With TASK, we obtain for V_O–N complex near the a-HfO$_2$/a-InGaZn$_4$O$_7$ interface (d$_{int}$ = 2.7 Å (in a-InGaZn$_4$O$_7$, from interface #1)) (remark: one site in one model; a metastable level in HSE06; the glass itself may hold the carrier; the same calculation in HSE06 missed its lab check) a thermodynamic transition level ε(+1/0) relative to the valence band maximum of amorphous InGaZn$_4$O$_7$ of 0.44 eV. Calculations on H_i point defect near the interface of a-Al$_2$O$_3$ on a-InGaZn$_4$O$_7$ (1.1 Å from interface 1 in a-Al$_2$O$_3$, bonded to 1 O for q = +1 and to 1 Ga + 1 Zn for q = -1) with hybrid DFT (HSE06) (remark: one site in one model; one charge is only metastable; its depth differs with its charge; this method missed its lab check) yield a thermodynamic transition level ε(+1/-1) relative to the valence band maximum of amorphous InGaZn$_4$O$_7$ of 3.62 eV, a (+1/-1) charge transition level below the CBM of amorphous InGaZn$_4$O$_7$ of -1.15 eV, a thermodynamic transition level ε(+1/-1) relative to the valence band maximum of amorphous Al$_2$O$_3$ of 3.53 eV and a (+1/-1) charge transition level below the CBM of amorphous Al$_2$O$_3$ of 1.90 eV.